crystal; space group; case; functional; remark; result
Zr5Bi(21-30) surface; P-62m; -; r²SCAN; -; surface energy 1.35 J/m2
Sc3Hf2Sb3; P63/mcm; -; r2SCAN+rVV10; -; magnetic moment 0.00 μB/atom
Na3SI; Pnma; -; TDDFT on the F centre (PBE0, in an embedded cluster); -; "mean energy of the F centre's absorption band by TDDFT 2.08 eV; photon energy of the lowest part of the F centre's band by TDDFT 2.023 eV; splitting of the F centre's band by TDDFT 0.09 eV"
Sc3Ni4Ge4; Immm; -; r²SCAN; -; volume 14.9 Å³/atom
Sc2FeAl8; P4/mmm; -; r²SCAN; -; magnetic moment 0.00 μB/atom
Hf3N; R-3c; neutral N vacancy; r2SCAN with the RPA's correction; -; energy of a vacancy of the most electronegative element with the RPA's correction 3.60 eV
Sc2Mn3Ir(20-1) surface; C2/m; -; r²SCAN; -; surface energy 1.87 J/m2
TiRu4Al3; I4/mmm; -; r²SCAN; -; "density 8.16 g/cm³; energy above competing phases -7 meV/atom; cohesive energy 5.87 eV/atom; states at Fermi level 0.80 per eV per atom"
Li2PbSiO4; I-42m; -; r²SCAN; -; magnetic moment 0.00 μB/atom
CaTi2N3(011) surface; Immm; -; r²SCAN; -; work function 1.41 eV
scheelite-type SrMoO4; -; -; DD-RSH-CAM with spin-orbit coupling; -; calculated excess of the least direct gap over the band gap by DD-RSH-CAM 0.00 eV
Hf3Ti2Ge3; P63/mcm; -; r²SCAN; -; formation energy -0.81 eV/atom
Zr2GaSi; Amm2; -; RPA on RPBE's orbitals, for r2SCAN's lowest face; -; surface energy by the RPA 1.95 J/m²
Sc4Sn3; I-43d; -; r2SCAN+rVV10; -; volume 23.6 Å³/atom
Zr6Ru7Al16; Fm-3m; -; r2SCAN+rVV10; -; magnetic moment 0.00 μB/atom
Sc2Co5GaB2; P4/mbm; -; GGA-PBEsol; -; "density 7.27 g/cm³; energy above competing phases -57 meV/atom; states at Fermi level 0.41 per eV per atom"
SmGa; Cmcm; -; r²SCAN; 4f moments left out; magnetic moment 0.14 μB/atom
Ir3Ge4(001) surface; C2/m; -; r²SCAN; -; surface energy 1.29 J/m2
Ag2ZnSiTe3S(010) surface; Cm; -; r²SCAN; on (010), C next to Zn, H to Te; "barrier to splitting adsorbed CH4 in r2SCAN 1.81 eV; barrier to splitting gaseous CH4 in r2SCAN 1.694 eV; energy of CH4's fragments side by side in r2SCAN 1.13 eV; transition-state energy for splitting CH4 in r2SCAN 1.69 eV"
Ta7Nb8TlC16; P-1; (001) surface; r²SCAN; -; work function 3.91 eV
Zn3BeTe4; P-43m; -; r2SCAN+rVV10; -; "density 5.58 g/cm³; energy above competing phases 12 meV/atom; cohesive energy 2.87 eV/atom"
Si; -; substitutional Mg atom; r2SCAN, against HSE06's band edges; -; "defect's acceptor level, above the valence-band top 0.67 eV; defect's deepest level, from the nearer band edge 0.48 eV"
half-Heusler ZrPdSn(331) surface; -; -; r²SCAN; may be polar; surface energy 1.89 J/m2
Ruddlesden-Popper Ca2MnO4(001) surface; I41/acd; -; r²SCAN; -; ionization potential 4.27 eV